At the PBE+D3(BJ) level, a sheet of Bi2Sb2Te5Se in Cm (1 layer) shows a cleaving energy of 0.44 J m-2.

According to DFT (LDA), a free-standing 2D crystal of Ti$_{2}$Te$_{2}$P in R-3m (3 layers) has a cleaving energy of 0.32 J m-2.

At the PBE+D3(BJ) level, a free-standing 2D crystal of ZrSn$_{3}$Se$_{8}$ in P-3m1 (1 layer) shows a cleaving energy of 0.38 J m-2.

At the PBE+D3(BJ) level, a free-standing 2D crystal of Hf$_{3}$S$_{4}$Se$_{2}$ in C2/m (2 layers) shows a cleaving energy of 0.42 J m-2.

At the PBE+D3(BJ) level, a free-standing 2D crystal of ReSTe in P6$_{3}$mc (4 layers) shows a cleaving energy of 0.71 J m-2.

According to r2SCAN+D3(BJ), a free-standing 2D crystal of Ga$_{2}$SeS in P3m1 (3 layers) has a cleaving energy of 0.27 J m-2.

According to CHGNet 0.3.0+D3(BJ) (machine-learned potential), a sheet of rhombohedral Bi2Te3 in R-3m (1 layer) has a cleaving energy of 0.37 J m-2.

According to DFT (LDA), a sheet of ZrSnS4 in P2/m (3 layers) has a cleaving energy of 0.29 J m-2.

According to DFT (LDA), a free-standing 2D crystal of titanium oxybromide (TiOBr) in Pmmn (1 layer) has a cleaving energy of 0.29 J m-2.

According to DFT (LDA), a free-standing 2D crystal of HfSSe in P3m1 (1 layer) has a cleaving energy of 0.21 J m-2.

At the PET-OMat-S+D3(BJ) (machine-learned potential) level, a sheet of BiSb3Se2Te4 in Pm (2 layers) shows a cleaving energy of 0.41 J m-2.

According to PBE+D3(BJ), a sheet of WReS4 in Cm (1 layer) has a cleaving energy of 0.58 J m-2.

At the PBE+D3(BJ) level, a free-standing 2D crystal of zirconium ditelluride (ZrTe$_{2}$) in P-3m1 (2 layers) shows a cleaving energy of 0.60 J m-2.

At the r2SCAN+rVV10 level, a free-standing 2D crystal of boron phosphide (BP) in P6$_{3}$/mmc (3 layers) shows a cleaving energy of 0.34 J m-2.

At the DFT (LDA) level, a free-standing 2D crystal of InGaS$_{2}$ in R3m (1 layer) shows a cleaving energy of 0.24 J m-2.

According to DFT (LDA), a free-standing 2D crystal of orthorhombic germanium monoselenide (2 layers) has a cleaving energy of 0.46 J m-2.

At the PBE+D3(BJ) level, a free-standing 2D crystal of monoclinic indium monoselenide (2 layers) shows a cleaving energy of 0.51 J m-2.

At the r2SCAN+D3(BJ)-ATM level, a free-standing 2D crystal of NbMoSe$_{4}$ in Cm (1 layer) shows a cleaving energy of 0.37 J m-2.

At the r2SCAN+D3(BJ) level, a free-standing 2D crystal of Mo$_{2}$S$_{3}$Se in P2$_{1}$/m (2 layers) shows a cleaving energy of 0.45 J m-2.

At the vdW-DF-C09 level, a free-standing 2D crystal of Mo$_{2}$SeTe$_{3}$ in Pmn2$_{1}$ (1 layer) shows a cleaving energy of 0.47 J m-2.

At the DFT (LDA) level, a free-standing 2D crystal of YBiSSe$_{2}$ in R3m (1 layer) shows a cleaving energy of 0.28 J m-2.

According to DFT (LDA), a sheet of GeC in P63/mmc (5 layers) has a cleaving energy of 0.21 J m-2.

According to PBE+D3(BJ), a free-standing 2D crystal of SnGeS$_{4}$ in P2/m (2 layers) has a cleaving energy of 0.34 J m-2.

According to PET-OMat-S+D3(BJ) (machine-learned potential), a sheet of Sb2S3 in R-3m (1 layer) has a cleaving energy of 0.30 J m-2.

At the PBE+D3(BJ) level, a free-standing 2D crystal of AlScO$_{3}$ in P3m1 (4 layers) shows a cleaving energy of 1.78 J m-2.

According to PBE+D3(BJ), a sheet of SnMoS4 in Cm (2 layers) has a cleaving energy of 0.48 J m-2.

At the PBE+D3(BJ) level, a free-standing 2D crystal of NbWS$_{4}$ in Pmma (2 layers) shows a cleaving energy of 0.59 J m-2.

According to PBE+D3(BJ), a free-standing 2D crystal of zirconium triselenide (ZrSe$_{3}$) in P2$_{1}$/m (2 layers) has a cleaving energy of 0.45 J m-2.

According to rev-vdW-DF2, a free-standing 2D crystal of boron nitride (BN) in P-6m2 (1 layer) has a cleaving energy of 0.35 J m-2.

According to PBE+D3(BJ), a free-standing 2D crystal of MoReS$_{4}$ in Cm (2 layers) has a cleaving energy of 0.59 J m-2.

At the rev-vdW-DF2 level, a free-standing 2D crystal of 1T-tantalum(IV) sulfide in P-3m1 (1 layer) shows a cleaving energy of 0.43 J m-2.

According to rev-vdW-DF2, a free-standing 2D crystal of rhombohedral graphite (carbon) in R-3m (2 layers) has a cleaving energy of 0.42 J m-2.